Computed values

## tetragonal AlAsS4 (space group #82)
HISS+SOC results
atomic volume: 24.1 Å³/atom

## tetragonal Tb2Ba3O5Cl2 (space group #139)
DFT-PBEsol results
bulk modulus B: 72 GPa

## orthorhombic Ni6PdPt2Fe3 (space group #25)
EAM (force field) results
remark: without LO-TO splitting
top zone-centre optical mode: 284 cm⁻¹

## alpha-Ta2C (space group #164), biaxial ε∥ = +1.5%, (11-20) plane
PET-OMat-S (machine-learned potential) results
elastic strain energy: 9.416 meV atom⁻¹
average in-plane stress (tensile positive): 7.000 GPa

## Fe3GaCd2 (space group P4/mmm)
DFT (LDA) results
remark: doubtful: it relaxed to a cell whose proportions differ from the given one's by over 8%
average DOS within approximately ±0.2 eV of the Fermi level: 0.931 states/eV per atom
spin polarization P close to the Fermi level: -68.53 %
Hill-averaged shear modulus GH: 58.01 GPa
Young's modulus E in the Hill approximation: 154.7 GPa
C11: 235.2 GPa
C12: 102.6 GPa

## orthorhombic Cu3Co (space group #63), spin-parallel state
DFT-HSE06 results
remark: doubtful
net magnetic moment μ: 0.52 μB per atom

## tetragonal Ag3AuY2 (space group #99)
DFT-HSE06 results
atomic volume: 21.3 Å³/atom

## rhombohedral Sc2STe2 (space group #166)
DFT (LDA) results
average DOS within approximately ±0.2 eV of the Fermi level: 0.132 states/eV per atom

## tetragonal AlIrO4 (space group #109), uniaxially strained by -1% along [110]
DFT-PBEsol results
average DOS within approximately ±0.4 eV of the Fermi level: 0.334 states/eV per atom
elastic strain energy: 0.508 meV atom⁻¹
stress along the uniaxial loading direction (positive for tension): -1.517 GPa

## orthorhombic CuRuMoW (space group #25)
DFT-r2SCAN results
atomic volume: 14.2 Å³/atom

## RaSrO4 (space group C2/m), at 12 GPa
DFT-r2SCAN results
theoretical band gap: 3.25 eV

## CdMnOS (space group Pmmn), spins parallel
WC results
net magnetic moment μ: 1.07 μB per atom

## monoclinic Zn4Ru2Lu3 (space group #12), at the lattice parameters of La3Ru2Zn4
r²SCAN+SOC results
theoretical band gap: 0.00 eV

## Fe6GaGe2 (space group P-62m)
DFT-HSE06 results
theoretical band gap: 0.00 eV

## monoclinic C14H8O2 (space group #14)
rVV10 results
theoretical band gap: 1.90 eV

## tetragonal FeLaSi (space group #129), biaxial ε∥ = -1.5%, (100) plane
DFT (LDA) results
theoretical band gap: 0.00 eV